First-principles data

Task: estimate the PBE result for MgB2TiO6 (R-3) (under biaxial strain of -0.8% in the (11-20) plane).
Answer: out-of-plane strain normal to (11-20) 0.399 %

Task: estimate the PBE result for Fe2Co3Ni (P3m1) (under biaxial strain of +1.5% in the (11-20) plane).
Answer: out-of-plane strain normal to (11-20) -1.260 %

Task: estimate the r²SCAN result for Ga2AlPAs2 (P3m1) (+1.5% biaxial strain in the (11-20) plane).
Answer: out-of-plane strain normal to (11-20) -0.747 %

Q: What does PBEsol give for ordered Ga1.5Al0.5NP (P3m1) (under biaxial strain of -1% in the (11-20) plane)?
A: The out-of-plane strain normal to (11-20) is 0.852 %.